r²SCAN gives B on Ta's site in amorphous Ta50Si20N30 (mean over sites) (remark: a learned potential made the glass) a Bader charge of B of 0.30 e, a Bader volume of B of 8.0 Å³, a magnetic moment of B of 0.0 μB and a distance from B to its nearest atom of 1.46 Å. r²SCAN predicts that ruthenium diffusion via vacancies in Al1 Ni1 in Pm-3m, #221 (Ni-substitutional, in a pair with V_Ni, rich limits at Δμi = 0 or zero vacancy formation energy, whichever is reached first, without other compounds) (remark: this method missed its lab check; diffusion in real samples may be far faster) has an activation energy of diffusion with equilibrium vacancies (Ni-rich) of 4.59 eV and an activation energy of diffusion with equilibrium vacancies (Al-rich) of 3.54 eV. ωB97M-V/SMD//B3LYP-D4 with no outer waters gives aqueous [In(N2H5)(OH)(H2O)4]³⁺ (octahedral, singlet, ligand bound by 1 amine N, protonated at amine N; ligand, in any protonation state: hydrazine) a HOMO energy of -11.380 eV, a LUMO energy (may be a diffuse state) of -0.136 eV, a continuum solvation energy of -1901.2 kJ/mol and a dipole moment (about the center of mass) of 10.31 D. r²SCAN gives an arsenic atom occupying a nitrogen lattice site paired with an interstitial hydrogen atom in wurtzite GaN (charge state +1) (remark: such values missed their lab check, which had only other elements) an initial-state Ga 2p binding-energy shift from the perfect crystal (one atom 1.8 Å from the defect's centre) of 1.53 eV, an initial-state Ga 2p binding-energy shift from the perfect crystal (one atom 2.2 Å from the defect's centre) of 0.63 eV, an initial-state Ga 2p binding-energy shift from the perfect crystal (mean over 2 atoms 2.9 Å from the defect's centre) of 0.51 eV, an initial-state Ga 2p binding-energy shift from the perfect crystal (mean over 2 atoms 3.1 Å from the defect's centre) of 0.51 eV, an initial-state Ga 2p binding-energy shift from the perfect crystal (one atom 3.8 Å from the defect's centre) of 0.58 eV and an initial-state Ga 2p binding-energy shift from the perfect crystal (one atom 4.2 Å from the defect's centre) of 0.42 eV. HSE06 on r2SCAN geometries gives an O atom (bonded to 1 In and 2 Ga; 2.51 Å from the defect) at an O vacancy (charge 0; the missing O was bonded to 3 In and 1 Ga; nearest metals In at 1.9 Å, In at 2.0 Å, In at 2.5 Å, Ga at 2.5 Å and Ga at 2.9 Å) in glassy InGaZnO4 (remark: such values missed their lab check; a learned potential made the glass) a quadrupole coupling C_Q of ¹⁷O of -4.21 MHz. PBEsol ΔSCF on r2SCAN+rVV10 geometries gives a surface S atom (bonded to 4 Zn; 3.8 Å below the surface's top heavy atom) of zinc-blende ZnS(110), with one H2S for each top Zn, a third of them split into SH and H (remark: its lab check passed, but had no case like this; the surface is metastable, as it has a lower form) a core-level S 2p3/2 binding energy (from the vacuum level, calibrated to one measured line) of 166.58 eV and a core-level S 2p3/2 binding-energy shift (relative to the substrate's own line) of 0.11 eV. r2SCAN+rVV10 with HSE06 band edges gives an interstitial chromium atom in ZB InP (remark: a lower state may be missing; a charge may not be stable; a further charge may be stable) a highest stable charge of 2 e. harmonic transition-state theory on r2SCAN+rVV10//rev-vdW-DF2 gives CH3CHCHC* dissociation to CH2CHCHC* + H* on the RhAl(110) surface exposing both Al and Rh (remark: the same calculation in rev-vdW-DF2 missed its lab check on barriers; the barrier may be far too high, as the path may not begin at the reactant's lowest pose) a log10 of the forward rate constant in s⁻¹ (200 °C) of 5.0, a log10 of the forward rate constant in s⁻¹ (300 °C) of 6.4, a log10 of the forward rate constant in s⁻¹ (400 °C) of 7.4 and a log10 of the backward rate constant in s⁻¹ (300 °C, per site at unit coverages) of 5.1. ωB97M-V//ωB97X-D3(BJ) gives gaseous ZrH2F (name: fluorodihydridozirconium) a Zr 4d share of the orbital emptied by vertical ionization of 68 %, a Zr 5s share of the orbital emptied by vertical ionization of 26 %, a share of the orbital emptied by vertical ionization that lies outside the free atoms' occupied shells of 6 % and a root-mean-square radius of the orbital emptied by vertical ionization of 1.5 Å. r2SCAN+rVV10 gives vacancy-compensated La-doped Pca2₁ Hf0.5Zr0.5O2, La on 12.5% of cation sites and vacancies on 3.12% of O sites (no applied stress, random alloy modelled by one Hf14Zr14La4O62 SQS, single-domain, axis convention: 1 the longest axis, 3 parallel to P on the fluorite-referenced branch) (remark: not checked against measurements) an elastic constant C11 of 303 GPa, an elastic constant C22 of 347 GPa, an elastic constant C33 of 356 GPa, an elastic constant C23 of 138 GPa, an elastic constant C13 of 132 GPa and an elastic constant C12 of 121 GPa. r2SCAN-D4//PBE0-D3(BJ) gives the gas-phase reaction InF2 → InF + F (remark: not checked against measurements) a bond dissociation enthalpy at 298 K of 271.5 kJ/mol. r2SCAN+rVV10 predicts that the reaction O-H* + AsH3 → O-AsH2* + H2 on amorphous Si2N2O (1.7 NH2/nm², 3.4 OH/nm², 3.4 NH/nm²) (surface cell area 1.18 nm²) (remark: one patch of a glass that a learned potential made; the slab has a lower form) has a Bader charge of the reacting O atom at the transition state of -1.41 e and a Bader charge of the reacting As atom at the transition state of 1.06 e. r2SCAN ΔSCF on r2SCAN+rVV10 geometries predicts that a surface Al atom (bonded to 3 O, and to Cl of the adsorbate; 0.4 Å above the adsorbate-free surface's top heavy atom; one of 3 alike) beside intact adsorbed HfCl4 on bare α-Al2O3 (0001) substrate (surface coverage 0.73 nm⁻²) (remark: its lab check passed, but had no case like this; its calibration, in a metal, may not carry over; at best metastable, as a reacted form is lower) has a core-level Al 2p3/2 binding energy (from the vacuum level of the adsorbate-free surface, calibrated to one measured line) of 79.11 eV. r2SCAN+rVV10 gives the reaction O-H* + Ru(EtCp)2 → O-Ru(EtCp)* + EtCpH (Ru(EtCp)2 = bis(ethylcyclopentadienyl)ruthenium) at a full inhibitor layer of ethanol (bound by EtOH + OH* → C2H5O* + H2O; 5.9 per nm²), less one molecule per cell, on amorphous HfO2 with 6.7 OH per nm² (1.19 nm² cell) (remark: not checked against measurements; one patch of a glass that a learned potential made) a reaction energy (from the separated reactants to the adsorbed products) of 1.77 eV and a reaction energy (from the separated reactants to the separated products) of 2.59 eV. HSE06//r2SCAN+rVV10 predicts that Si(111) with a full top-site H termination (one H per top Si atom) after adsorbing 10.4 H per nm² (1.15 nm² supercell) (remark: a rebuilt layer, which a real surface needn't reach; r2SCAN+rVV10 missed its lab check on level shifts) has a highest occupied level of the slab (relative to vacuum) of -5.21 eV and a lowest unoccupied level of the slab (relative to vacuum) of -3.31 eV. rev-vdW-DF2 gives Ti(N(CH3)2)2Cp adsorbed on Si-terminated C49-TiSi2(021) (axes a < c < b) (remark: this method missed its lab check; some starts fell apart, so it may be short-lived) a formation energy (against Ti(s), CH4(g), NH3(g) and H2(g)) of 5.91 eV.